First-principles data

molybdenum (110) surface, bare before adsorption, with 4.8 × 10¹⁴ S atoms/cm² adsorbed, 0.84 nm² surface cell by rev-vdW-DF2//r2SCAN+rVV10 (remark: r2SCAN+rVV10 missed its lab check on level shifts) → Φ 5.18 eV, change in work function from the unmodified surface 0.40 eV